DFT results

| Crystal | Space group | System | Method | Remark | Result | observed |
|---|---|---|---|---|---|---|
| KMnCl3 | Pm-3m | at 2 GPa | DD-r2SCANH | - | maximum atom-resolved spin moment 4.555 μB | KMnCl3 (α, Pnma) at ambient pressure: ordered moment = 4.6 μB (for Mn) |
| hexagonal TiSiC2 | P63mc, No. 186 | uniaxial [11-20] strain of -1.5% | r²SCAN | - | avg. transverse strain εT 0.331 % | - |
| cubic InGe | F-43m, No. 216 | - | vdW-DF2 | - | average DOS within approximately ±0.2 eV of the Fermi level 0.850 states/eV per atom; ⟨vF⟩ 5.502 10⁵ m/s; G_VRH 1.78 GPa; elastic constant C44 3.95 GPa | - |
| α-oxygen (O) | - | - | LDA | doubtful | direction-averaged hole mass mh (harmonic mean) 5.353 m0 | - |